Compound  System  Functional  Remark  Core-level Ru 3d5/2 binding energy (from the Fermi level, calibrated to one measured line) [eV]  Core-level Ru 3d5/2 binding-energy shift (relative to the substrate's own line) [eV]  Initial-state part of the Ru 3d5/2 shift (relative to the substrate's own line) [eV]  Final-state (screening) part of the Ru 3d5/2 shift (relative to the substrate's own line) [eV]
bare Ru(0001) slab  surface Ru atom (bonded to 9 Ru, and to Cl of the adsorbate; level with the adsorbate-free surface's top heavy atom; one of 4 alike) beside intact adsorbed WCl5, adsorbate coverage of 0.99 per nm²  r2SCAN ΔSCF on r2SCAN+rVV10 geometries  its lab check passed, but had no case like this; at best metastable, as a reacted form is lower  279.64  -0.36  -0.30  -0.06